bare Ge(111), with adatoms and rest atoms (2×2), etch step CH2F2(g) → CH2F (on 1 Ge) + F (on 1 Ge) (CH2F2 breaking its C-F bond), A_cell = 1.66 nm²; transition-state theory on HSE06-D3(BJ)//r2SCAN+rVV10 (remark: not checked against measurements); common logarithm of the rate in s⁻¹ per empty site for crossing the barrier from the gas at 1 Torr and 25 °C: -18.4; common logarithm of the rate in s⁻¹ per empty site for crossing the barrier from the gas at 1 Torr and 250 °C: -9.8; common logarithm of the rate in s⁻¹ per empty site for crossing the barrier from the gas at 1 Torr and 600 °C: -4.9; log10 of the rate constant in s⁻¹ for passage from the adsorbed state through the TS at 25 °C: -12.0; log10 of the rate constant in s⁻¹ for passage from the adsorbed state through the TS at 250 °C: -2.1; log10 of the rate constant in s⁻¹ for passage from the adsorbed state through the TS at 600 °C: 3.2
amorphous SiO2 with 4.1 × 10¹⁴ F atoms/cm², etch step (*O)2SiF2 + ClF3(g) → (*O)SiF3 + *OClF2 (ClF3 breaking the Si-O back bond; once the site has reacted with 1 HF), Si site with initial bond lengths Si-F 1.56, 1.57 Å and Si-O 1.60, 1.60 Å, breaking the 1.60 Å bond, 1.45 nm² cell; transition-state theory on HSE06-D3(BJ)//r2SCAN+rVV10 with a ωB97M-V cluster correction (remark: r2SCAN+rVV10 missed its lab check on barriers; a lower path may exist; one patch of a glass that a learned potential made; one site of one small amorphous model; the surface is metastable, as it has a lower form); common logarithm of the rate in s⁻¹ per empty site for crossing the barrier from the gas at 1 Torr and 25 °C: -9.3; common logarithm of the rate in s⁻¹ per empty site for crossing the barrier from the gas at 1 Torr and 250 °C: -5.2; common logarithm of the rate in s⁻¹ per empty site for crossing the barrier from the gas at 1 Torr and 600 °C: -2.8; log10 of the rate constant in s⁻¹ for passage from the adsorbed state through the TS at 25 °C: -2.1; log10 of the rate constant in s⁻¹ for passage from the adsorbed state through the TS at 250 °C: 3.7; log10 of the rate constant in s⁻¹ for passage from the adsorbed state through the TS at 600 °C: 6.7
Si(110), with one F on each top Si atom, etch step F2(g) → F (on the site's own Si and its neighbour Si) + F (on the site's own Si), with the surface's Si-Si parted (the first reaction of F2 near the Si-Si back bond of (*Si)(*SiF)SiF2; once the site has reacted with 1 F2), 1.25 nm² cell; transition-state theory on RPBE//r2SCAN+rVV10 (remark: r2SCAN+rVV10 missed its lab check on barriers; another bond may react more easily); common logarithm of the rate in s⁻¹ per empty site for crossing the barrier from the gas at 1 Torr and 25 °C: -0.2; common logarithm of the rate in s⁻¹ per empty site for crossing the barrier from the gas at 1 Torr and 250 °C: 1.4; common logarithm of the rate in s⁻¹ per empty site for crossing the barrier from the gas at 1 Torr and 600 °C: 2.4
β-Si3N4(10-10) with NH2 and NH coverages of 4.5 and 4.5 nm⁻², etch step (*N)SiF3 + HF(g) → *NH + SiF4(g) (HF breaking the last Si-N back bond; once the site has reacted with 2 HF; the site also has a dative bond to *NH2), A_cell = 1.32 nm²; transition-state theory on RPBE//r2SCAN+rVV10 (remark: r2SCAN+rVV10 missed its lab check on barriers); common logarithm of the rate in s⁻¹ per empty site for crossing the barrier from the gas at 1 Torr and 250 °C: -5.9; common logarithm of the rate in s⁻¹ per empty site for crossing the barrier from the gas at 1 Torr and 600 °C: -2.7; log10 of the rate constant in s⁻¹ for passage from the adsorbed state through the TS at 25 °C: -9.2; log10 of the rate constant in s⁻¹ for passage from the adsorbed state through the TS at 250 °C: 0.0; log10 of the rate constant in s⁻¹ for passage from the adsorbed state through the TS at 600 °C: 5.0
chlorinated α-Al2O3(0001) (terminal Cl density 5.1 nm⁻², bridging OH density 5.1 nm⁻²), reaction O-H* + AlCl3 → O-AlCl2* + HCl (first ligand exchange), A_cell = 1.37 nm²; transition-state theory on rev-vdW-DF2//r2SCAN+rVV10 (remark: r2SCAN+rVV10 missed its lab check on barriers; a higher saddle may lie on the way); log_10 r for barrier crossing from the gas phase (r in s⁻¹ per unoccupied site, p = 1 Torr, T = 100 °C): -13.8; log_10 r for barrier crossing from the gas phase (r in s⁻¹ per unoccupied site, p = 1 Torr, T = 200 °C): -11.0; log_10 r for barrier crossing from the gas phase (r in s⁻¹ per unoccupied site, p = 1 Torr, T = 300 °C): -9.2; log_10 r for barrier crossing from the gas phase (r in s⁻¹ per unoccupied site, p = 1 Torr, T = 400 °C): -7.9; lg(k/s⁻¹) for passage over the barrier from the adsorbed state at 100 °C: -10.0; lg(k/s⁻¹) for passage over the barrier from the adsorbed state at 200 °C: -5.5